r²SCAN gives interstitial sulfur (Sᵢ) in trigonal Al₃Ni₂ [P-3m1] (most stable site, S replaces Ni and kicks it off its lattice site, S bonded to 7 Al, displaced Ni off-lattice) (remark: rough, from a coarse k-mesh) a relaxation volume of 11.6 Å3. HSE predicts that Cr on Ge's site in rutile GeO2 [P42/mnm] (in its lowest form at each charge) (remark: not checked against measurements) has a charge-state -1 relaxation volume, Fermi level pinned to the valence band edge of 3.2 Å3 and a relaxation volume for q = -1, EF at the CBM of -5.3 Å3. r²SCAN predicts that a pair made of boron substituting for aluminum and sulfur substituting for nitrogen (BAl–SN) in 2H-aluminum nitride (most stable configuration of each charge state) (remark: not checked against measurements) has a charge-state -1 relaxation volume, Fermi level pinned to the valence band edge of 7.1 Å3, a relaxation volume for q = -1, EF at the CBM of 0.4 Å3, a linear strain dependence of the formation energy under in-plane biaxial tension on (001), defect charge -1, Fermi level pinned at the valence band edge of -225 meV/%, a strain derivative of the defect formation energy for uniaxial stress along [100] (tensile strain positive), charge state -1, EF at the VBM, minimum over defect orientations of -120 meV/% and a maximum strain derivative of the defect formation energy over orientations, uniaxial tension along [100], charge state -1, Fermi level at the VBM of 0 meV/%. r²SCAN predicts that a pair made of tin substituting for gallium and zinc substituting for gallium (SnGa–ZnGa) in cubic gallium(III) arsenide (most stable configuration of each charge state) has a relaxation volume ΔV_rel of the 0 charge state of 10.2 Å3, a (dE_f/dε_∥)_min over orientations, (001) biaxial strain, tension positive, q = 0 of -54 meV/%, a largest (most positive or least negative) strain derivative of the formation energy among defect orientations, (001) biaxial tension, q = 0 of -52 meV/%, a strain sensitivity of the defect formation energy under [110] uniaxial tensile stress, signed minimum over orientations (q = 0) of -27 meV/% and a rate of change of the formation energy with uniaxial-stress tensile strain along [110], q = 0, highest value over orientations of -26 meV/%. r²SCAN gives a pair made of scandium substituting for zirconium and tantalum substituting for zirconium (ScZr–TaZr) in monoclinic zirconium dioxide [P2₁/c] (most stable configuration of each charge state) (remark: not checked against measurements) a relaxation volume ΔV_rel of the 0 charge state of -4.6 Å3, a slope of the defect formation energy versus biaxial strain in the (001) plane (tensile positive) for charge state 0 of 94 meV/% and a strain derivative of the defect formation energy under uniaxial tension along [100], charge state 0 of 23 meV/%. HSE predicts that a pair made of niobium substituting for hafnium and a vacant oxygen site (NbHf–VO) in m-hafnia (most stable configuration of each charge state) (remark: not checked against measurements) has a charge-state -1 relaxation volume, Fermi level pinned to the valence band edge of 0.0 Å3 and a relaxation volume for q = -1, EF at the CBM of -0.1 Å3. HSE gives interstitial germanium (Geᵢ) in fluorite calcium fluoride (lowest-energy state along the hop path) (remark: depends on the cell's size; not checked against measurements) a charge-state +2 relaxation volume, Fermi level pinned to the valence band edge of 23.9 Å3 and a relaxation volume for q = +2, EF at the CBM of 48.3 Å3. r²SCAN predicts that a pair made of aluminum substituting for tin and gallium substituting for tin (AlSn–GaSn) in cassiterite (stannic oxide) (most stable configuration of each charge state) (remark: the pair may not be bound; not checked against measurements) has a charge-state -2 relaxation volume, Fermi level pinned to the valence band edge of -11.1 Å3, a relaxation volume for q = -2, EF at the CBM of -28.2 Å3, a linear strain dependence of the formation energy under in-plane biaxial tension on (001), defect charge -2, Fermi level pinned at the valence band edge of 106 meV/% and a formation energy change per unit tensile strain under [100] uniaxial stress, q = -2, EF at the valence band maximum of 21 meV/%.